First-principles data

1. P63/mcm Hf5Ge3(10-10) on P-4m2 InGaSb2(100) [zincblende (110)]: r2SCAN+rVV10 minimum distance across the interface d_min 2.86 angstrom, interfacial dipole energy -0.503 eV
2. V2GaC(0001) on a cubic ZnS(110) substrate, lattice match 3: r2SCAN+rVV10 minimum distance across the interface d_min 2.33 angstrom, interfacial dipole energy 0.627 eV
3. Pbcn Mo2C(101) on P42/mnm MgF2(100): r2SCAN+rVV10 minimum distance across the interface d_min 2.19 angstrom, interfacial dipole energy -0.0307 eV
4. HfTe3(10-1) on a La2Zr2O7(110) substrate: r2SCAN+rVV10 minimum distance across the interface d_min 2.00 angstrom, interfacial dipole energy 1.69 eV
5. Au(111) on a NaInS2(10-14) substrate: r2SCAN+rVV10 minimum distance across the interface d_min 2.66 angstrom, interfacial dipole energy 1.09 eV
6. GaPO4(10-10) on a trigonal GeO2(10-10) substrate, lattice match 2: r2SCAN+rVV10 minimum distance across the interface d_min 1.77 angstrom
7. KF(100) on an As2O5(100) substrate: r2SCAN+rVV10 minimum distance across the interface d_min 1.76 angstrom, interfacial dipole energy -2.12 eV
8. LuS(100) on an AlGaN2(100) [wurtzite (11-20)] substrate: r2SCAN+rVV10 minimum distance across the interface d_min 2.33 angstrom, interfacial dipole energy -0.416 eV